Compound; Space group; Theory; Volume per atom [Å3/atom]
CaCo2P2; I4/mmm; PET-OMat-S (machine-learned potential); 14.2
PbCd₃Se₂TeS; Fmm2; r2SCAN; 31.8
sodium mercury fluoride NaHgF₃; R3c; PET-MAD-S 1.6 (machine-learned potential); 14.6
Rb3RhF6; P-3m1; HSE06; 23.3
Ta₄Nb₄Mo intermetallic; I4/mmm; PET-OMAD-S (machine-learned potential); 17.3
Co₂Ni₃Ru₃Ge₂Si₆; P1; r2SCAN; 12.0
OsHBr₂Cl₄; C2/m; HSE06+D3; 27.1
Ba₂Au₂Sn intermetallic; Immm; r2SCAN; 30.5
PtCu₃ intermetallic; Fmmm; EAM (force field); 11.8
titanium copper silver fluoride TiCuAgF₈; P3m1; SevenNet-0 (machine-learned potential); 13.4
Pt₅PdCu₄ intermetallic; P4/mmm; PBEsol; 13.6
SrGeS₃; Pm3̄m; mBEEF; 22.1